- monoclinic Ag$_{2}$CO$_{3}$ [P2$_{1}$/m, #11], Lu-on-Ag substitution, 1-in-12 replacement: HSE calculated widest gap near the Fermi level 1.407 eV, calculated gap between filled and empty levels 1.407 eV; vs experiment: undoped Ag2CO3 (monoclinic, P21/m): band gap = 2.5 eV
- tetragonal BaPt$_{4}$In$_{6}$ [I-42m, #121], (001) facet, 5.0-Å-thick slab: HSE12 work function 3.99 eV
- NbW3S5Te3 [P3m1]: r²SCAN density of states within about 0.4 eV of the Fermi level 0.273 states/eV per atom
- monoclinic Ta$_{2}$NiSi$_{2}$ [C2/m, #12], (001) facet, 8.0-Å-thick slab: HSE calculated band gap 0.00 eV
- monoclinic Ca$_{2}$Co$_{4}$Ga$_{5}$Ge [Cm, #8], intermediate pair configuration: r²SCAN density of states within about 0.4 eV of the Fermi level 0.596 states/eV per atom, interaction energy of the pair (negative for attraction) -0.167 eV
- orthorhombic Hf$_{2}$MoZn$_{2}$ [Cmmm, #65], (100) facet, 5.4-Å-thick slab: r²SCAN mean distance to the nearest neighbour 2.595 Å, distance between the film's outermost nuclei 4.168 Å, shortest distance between two atoms 2.271 Å
- CdZnS2 [P-4m2], (100) surface, 13.8 Å film: GGA-PBEsol ionization energy 5.94 eV
- rhombohedral KScS$_{2}$ [R-3m, #166], N-on-S substitution, dopant: N, 12.5%: r²SCAN lattice constant a 3.747 Å, lattice constant c 21.89 Å, mean distance from the doped site to its 3 nearest neighbours 2.086 Å, change in volume per atom -3.536 %